formula	space group	system	theory	result
Cs2LiNiBr6	#164	-	HSE06	computed bandgap 0.00 eV
RbTl2VI6	R3	-	r²SCAN+U+rVV10	distance to the convex hull 80 meV atom⁻¹; mass per unit volume 5.08 g/cc; ΔEf with SOC -0.752 eV atom⁻¹
TaVW2	#225	-	r2SCAN	plasma energy ħω_p 7.62 eV; RMS Fermi velocity 6.42 ×10⁵ m/s; ρ·λ 6.30 ×10⁻¹⁶ Ω m²
FeNi9In2	#123	-	r2SCAN	average Bader volume of Fe 10.2 Å^3; average Bader volume of Ni 11.8 Å^3; average Bader volume of In 14.0 Å^3
CaScTaIr2	#119	193Ir Mössbauer spectrum	r2SCAN	chemical isomer shift of Ir relative to iridium metal 2.81 mm/s
Hf4C2TeSe	#187	-	r2SCAN	resistivity–mean free path product along the worst axis 53.7 ×10⁻¹⁶ Ω m²
PtGeF6	C2/m	-	r²SCAN+rVV10 shifted to the HSE06 gap	refractive index at 589 nm for light polarized at 53° to a 1.60; refractive index nb at 589 nm 1.65; n(589 nm) at 33° from c 1.68
CuVS2	R3m	-	r2SCAN	splitting between the top valence band and the next same-spin band 0.13 eV
MgIn9Ga2	#123	-	r2SCAN	intensity reflection coefficient at 450 nm 91 %; intensity reflection coefficient at 550 nm 90 %; intensity reflection coefficient at 633 nm 90 %; intensity reflection coefficient at 650 nm 90 %
Rb2Ce2S5	#64	-	r²SCAN+rVV10 shifted to the HSE06 gap	refractive index na at 589 nm 2.64; refractive index nb at 589 nm 3.09; refractive index for 589 nm light polarised parallel to the c-axis 3.13
MgSiAsP	Cc	-	r2SCAN	CBM effective mass 0.36 m0
Cs3HS2O8	#12	-	r2SCAN	Eg (r2SCAN, no SOC) 6.19 eV
NiU2O6	P321	-	r²SCAN+U	mean atomic volume 13.3 Å^3/atom
Co2SbAs	#59	-	r2SCAN	Co 3d projected DOS at the Fermi level (states/eV per Co atom) 0.70; Sb 5s projected DOS at the Fermi level (states/eV per Sb atom) 0.038; Sb 5p projected DOS at the Fermi level (states/eV per Sb atom) 0.22; As 4s projected DOS at the Fermi level (states/eV per As atom) 0.017; As 4p projected DOS at the Fermi level (states/eV per As atom) 0.24
Y2Zn16In	#160	-	r2SCAN	intensity reflection coefficient at 450 nm 70 %; intensity reflection coefficient at 550 nm 63 %; intensity reflection coefficient at 633 nm 61 %; intensity reflection coefficient at 650 nm 61 %
La2AgZn	P4/mmm	-	r2SCAN	magnetic moment 0.08 μB per atom
Zr7Co2Rh2	#44	-	r2SCAN	plasma energy ħω_p 1.45 eV; RMS Fermi velocity 1.43 ×10⁵ m/s; ρ·λ 37.3 ×10⁻¹⁶ Ω m²; smallest principal plasma frequency 1.03 eV; maximum plasma energy ħω_p 1.98 eV; resistivity–mean free path product along the best axis 21.9 ×10⁻¹⁶ Ω m²
Ni3Pt2Si2	C2/m	-	r2SCAN	bulk modulus B0 224 GPa
ScHf6N8	#225	-	r2SCAN	3d orbital population per Sc atom (occupied states) 1.5; Sc 3d-band center vs. EF (occupied states) -4.11 eV; 5d orbital population per Hf atom (occupied states) 2.2; Hf 5d-band center vs. EF (occupied states) -4.47 eV; 2p orbital population per N atom (occupied states) 4.1; N 2p-band center vs. EF (occupied states) -4.56 eV
SrIr2SnSb	P4/nmm	193Ir Mössbauer spectrum	r2SCAN	site-averaged isomer shift δIS (rel. to Ir metal) -0.51 mm/s
Ba2La3Ti3NbO15	#158	-	r²SCAN shifted to the HSE06 gap	E_onset (direct absorption, α = 1/μm) 4.49 eV; computed blueshift of the absorption onset from the bandgap 0.15 eV; E_onset (direct absorption, α = 10/μm) 4.80 eV; optical absorption coefficient for vertical transitions at a wavelength of 589 nm 0.00 per μm; ideal solar cell efficiency for a 0.5 μm thick absorber with direct absorption only 0.0 %
CuTa2F12	#2	-	r²SCAN+rVV10	magnetisation μ0M 0.059 T
C10H7Br3N2O	P-1	-	HSE06	computed lowest direct bandgap 3.12 eV; computed band gap including spin-orbit coupling 3.12 eV
BaNi4P2	#166	-	r2SCAN	Ni–P nearest-neighbor distance 2.21 Å; Ba–P nearest-neighbor distance 3.27 Å